First-principles data

MgCu2-type BaRh2, neutral C interstitial, 24 atoms/cell by rev-vdW-DF2 -> density of states within about 0.4 eV of the Fermi energy 1.215 states/eV per atom
CoPdAs (Pnma, orthorhombic) by GGA-PBEsol (remark: doubtful: it includes the strain energy of another functional's geometry) -> formation energy -0.35 eV/atom
hcp Y(10-11) surface (P63/mmc, hexagonal), film 8.2 angstroms in thickness by GGA-PBE -> density of states within about 0.2 eV of the Fermi energy 2.211 states/eV per atom
Co3Pd (Pmmm, orthorhombic) by GGA-PBEsol -> total magnetic moment per atom 1.39 μ_B/atom